Calculated properties

transition-state theory on rev-vdW-DF2//r²SCAN+rVV10 gives the reaction Co(CO)3(NO) → Co(CO)3* + NO* on clean TiN(100) surface (supercell area 1.16 nm², p$_{gas}$ = 10 Pa) (remark: this method missed its lab check on sticking probabilities; its electronic state is in doubt; the adsorbed molecule has a nearly broken bond; the product can fall back, so it assumes a further step that takes 1 s; the saddle may be that of another motion; with estimated vibrations) a log10 of the net rate per site in s⁻¹, ignoring competing reactions (150 °C) of 0.2, a log10 of the net rate per site in s⁻¹, ignoring competing reactions (250 °C) of 2.8, a log10 of the net rate per site in s⁻¹, ignoring competing reactions (350 °C) of 3.2 and a log10 of the net rate per site in s⁻¹, ignoring competing reactions (450 °C) of 0.8.
rev-vdW-DF2//r²SCAN+rVV10 gives MoO2Cl2 adsorbed on a full inhibitor layer of ethanol (bound by EtOH + OH* → C2H5O* + H2O; 5.9 per nm²), less one molecule per cell, on a-HfO$_{2}$ with a surface OH coverage of 6.7 per nm² (lateral cell area: 1.19 nm²) (remark: not checked against measurements; one patch of a glass that a learned potential made) a molecular adsorption energy (negative if bound) of -0.80 eV.